Calculations on the reaction C4H12NSi* + H2O → C4H13NOSi + H* at a full inhibitor layer of bis(dimethylamino)dimethylsilane (bound by SiMe2(NMe2)2 + H* → SiC4H12N* + C2H7N; 1.8 per nm²) on amorphous Al2O3 with 7.2 OH per nm² (1.11 nm² cell, gas at 10 Pa) with transition-state theory on ωB97M-V//r2SCAN+rVV10 (remark: r2SCAN+rVV10 missed its lab check on layers' densities and losses; a higher saddle may lie on the way; one patch of a glass that a learned potential made; the slab has a lower form; with estimated vibrations) yield a log10(net TOF / s⁻¹) at 150 °C, without competing reactions of -13.3, a log10(net TOF / s⁻¹) at 250 °C, without competing reactions of -10.7, a log10(net TOF / s⁻¹) at 350 °C, without competing reactions of -8.8 and a log10(net TOF / s⁻¹) at 450 °C, without competing reactions of -7.5.
With transition-state theory on r2SCAN+rVV10, we obtain for the reaction RuO4 → RuO4* (in which the surface's Si-N bond parts) at a full inhibitor layer of acetylacetone (enol) (bound by Hacac + NH2* → C5H7O2* + NH3; 3.4 per nm²), less one molecule per cell, on amorphous Si3N4 with 4.3 NH2 and 4.3 NH per nm² (1.16 nm² cell, gas at 10 Pa) (remark: not checked against measurements; from a constrained structure, not a true saddle; its edge-sharing tetrahedra may be unusually reactive; one patch of a glass that a learned potential made; other bonds change too; the final products' energy is unknown; the slab has a lower form; with estimated vibrations) a log10(net TOF / s⁻¹) at 150 °C, without competing reactions of -43.3, a log10(net TOF / s⁻¹) at 250 °C, without competing reactions of -34.9 and a log10(net TOF / s⁻¹) at 350 °C, without competing reactions of -29.1.
With transition-state theory on rev-vdW-DF2//r2SCAN+rVV10, we obtain for the reaction Ru(cymene)(chd) → C16H21Ru* + H* (by C-H scission; Ru(cymene)(chd) = (1,3-cyclohexadiene)(p-cymene)ruthenium) at a full inhibitor layer of bis(dimethylamino)dimethylsilane (bound by SiMe2(NMe2)2 → SiC6H17N2* + ½ H2; 1.9 per nm²), less one molecule per cell, on pristine Ru(0001) (1.57 nm² slab cell, gas phase at 10 Pa) (remark: not checked against measurements; a spectator ligand has slipped on or left its metal; assumes that the H is carried off; from a constrained structure, not a true saddle; the top may be a constrained point on the way into the layer; with estimated vibrations) a log10(net TOF / s⁻¹) at 150 °C, without competing reactions of -1.6, a log10(net TOF / s⁻¹) at 250 °C, without competing reactions of -1.7 and a log10(net TOF / s⁻¹) at 350 °C, without competing reactions of -1.8.
Calculations on the reaction OH* + CF3COOH → O2CCF3* + H2O on methyl-terminated amorphous SiO2 with residual OH (2.8 Si-CH3 and 1.4 OH per nm²), a model of SiOCH (1.45 nm² slab cell, gas phase at 10 Pa) with transition-state theory on rev-vdW-DF2//r2SCAN+rVV10 (remark: this method missed its lab check on sticking probabilities; one patch of a glass that a learned potential made; the slab may have a lower form) yield a log10(net TOF / s⁻¹) at 150 °C, without competing reactions of -5.5, a log10(net TOF / s⁻¹) at 250 °C, without competing reactions of -4.7, a log10(net TOF / s⁻¹) at 350 °C, without competing reactions of -4.1 and a log10(net TOF / s⁻¹) at 450 °C, without competing reactions of -3.7.
Calculations on the reaction HfCl4 → HfCl3* + Cl* at a full inhibitor layer of butanethiol (bound by BuSH + OH* → C4H9S* + H2O; 5.6 per nm²) on Cu2O(100) slab with 5.6 bridge-bonded OH per nm² (native Cu oxide model) (1.43 nm² slab cell, gas phase at 10 Pa) with transition-state theory on optB88-vdW//r2SCAN+rVV10 (remark: not checked against measurements; from a constrained structure, not a true saddle; the final products' energy is unknown; with estimated vibrations) yield a log10(net TOF / s⁻¹) at 150 °C, without competing reactions of -46.3, a log10(net TOF / s⁻¹) at 250 °C, without competing reactions of -37.5 and a log10(net TOF / s⁻¹) at 350 °C, without competing reactions of -31.5.
With transition-state theory on rev-vdW-DF2//r2SCAN+rVV10, we obtain for the reaction [C4H3S]* + Ru(tmm)(CO)3 → [C4H3S]Ru(tmm)(CO)2* + CO (Ru(tmm)(CO)3 = tricarbonyl(trimethylenemethane)ruthenium) at a full inhibitor layer of thiophene (bound by thiophene → C4H3S* + ½ H2; 3.9 per nm²), less one molecule per cell, on clean (100) surface of TiN (1.78 nm² slab cell, gas phase at 10 Pa) (remark: not checked against measurements; an unconfirmed saddle; other bonds change too; with estimated vibrations) a log10(net TOF / s⁻¹) at 150 °C, without competing reactions of -13.5, a log10(net TOF / s⁻¹) at 250 °C, without competing reactions of -11.0 and a log10(net TOF / s⁻¹) at 350 °C, without competing reactions of -9.3.
Calculations on the reaction O-H* + HfCp(NMe2)3 → O-Hf(C5H5)(NMe2)2* + HNMe2 (HfCp(NMe2)3 = (cyclopentadienyl)tris(dimethylamido)hafnium) at a full inhibitor layer of ethanol (bound by EtOH + OH* → C2H5O* + H2O; 5.9 per nm²) on a-HfO2 slab with 6.7 surface OH per nm² (1.19 nm² slab cell, gas phase at 10 Pa) with transition-state theory on r2SCAN+rVV10 (remark: not checked against measurements; a surface atom is drawn up, over an unknown barrier; an unconfirmed saddle; one patch of a glass that a learned potential made; with estimated vibrations) yield a log10(net TOF / s⁻¹) at 150 °C, without competing reactions of -27.3, a log10(net TOF / s⁻¹) at 250 °C, without competing reactions of -23.4 and a log10(net TOF / s⁻¹) at 350 °C, without competing reactions of -20.8.
Calculations on the reaction MoO2Cl2 → MoO2Cl* + Cl* at a full inhibitor layer of butanal (bound by butanal → C4H7O* + ½ H2; 4.0 per nm²) on pristine W(110) (1.48 nm² slab cell, gas phase at 10 Pa) with transition-state theory on rev-vdW-DF2//r2SCAN+rVV10 (remark: not checked against measurements; the product can fall back, so it assumes a further step that takes 1 s; with estimated vibrations) yield a log10(net TOF / s⁻¹) at 250 °C, without competing reactions of -6.1, a log10(net TOF / s⁻¹) at 400 °C, without competing reactions of -7.9 and a log10(net TOF / s⁻¹) at 550 °C, without competing reactions of -9.0.
With transition-state theory on optB88-vdW//r2SCAN+rVV10, we obtain for the reaction [C6H17N2Si]* + Mo(MeCp)(CO)2(NO) → [C6H17N2Si]Mo(MeCp)(CO)(NO)* + CO (Mo(MeCp)(CO)2(NO) = dicarbonyl(methylcyclopentadienyl)(nitrosyl)molybdenum) at a full inhibitor layer of bis(dimethylamino)dimethylsilane (bound by SiMe2(NMe2)2 → SiC6H17N2* + ½ H2; 2.0 per nm²) on pristine Mo(110) (1.54 nm² slab cell, gas phase at 10 Pa) (remark: not checked against measurements; an unconfirmed saddle; the separated products may be too high; with estimated vibrations) a log10(net TOF / s⁻¹) at 150 °C, without competing reactions of -21.6, a log10(net TOF / s⁻¹) at 250 °C, without competing reactions of -18.4 and a log10(net TOF / s⁻¹) at 350 °C, without competing reactions of -16.2.